{"formula": "the reaction SiFI2* → SiFI* + I* on Si-terminated TaSi2(10-12)", "xc": "optB88-vdW//rev-vdW-DF2", "remark": "not checked against measurements; the surface itself rearranges", "ΔE of reaction with adsorbates at infinite separation [eV]": -0.28}
{"formula": "elementary step CH3OH* → CH3O* + H* on Br-covered Mo(110) with 6.2 preadsorbed Br atoms per nm²", "case": "lateral cell area: 1.12 nm²", "xc": "r2SCAN+rVV10//rev-vdW-DF2", "remark": "not checked against measurements", "ΔE of reaction with adsorbates at infinite separation [eV]": -1.46}
{"formula": "clean ruthenium (0001) surface", "case": "reaction Ta(NtBu)(NMe2)3 → C10H26N4Ta* + H* (by C-H scission; Ta(NtBu)(NMe2)3 = (tert-butylimido)tris(dimethylamido)tantalum) at a full inhibitor layer of (dimethylamino)trimethylsilane (bound by SiMe3(NMe2) → SiC5H14N* + ½ H2; 1.9 per nm²), slab cell with a surface area of 1.57 nm²", "xc": "optB88-vdW//r2SCAN+rVV10", "remark": "not checked against measurements; the inhibitors move aside, over an unknown barrier", "energy change of reaction from isolated reactants to adsorbed products [eV]": 0.00}
{"formula": "a-SiO2 (4.1 OH/nm²)", "case": "reaction Ru(tmm)(CO)3 → Ru(tmm)(CO)2* + CO (Ru(tmm)(CO)3 = tricarbonyl(trimethylenemethane)ruthenium) at a full inhibitor layer of butanoic acid (bound by nPrCOOH + OH* → C4H7O2* + H2O; 3.4 per nm²), less one molecule per cell,, slab cell with a surface area of 1.45 nm²", "xc": "rev-vdW-DF2//r2SCAN+rVV10", "remark": "not checked against measurements; one patch of a glass that a learned potential made; the slab has a lower form", "energy change of reaction from isolated reactants to adsorbed products [eV]": 0.94, "reaction energy to the fully separated products, referenced to the separated reactants [eV]": 1.06}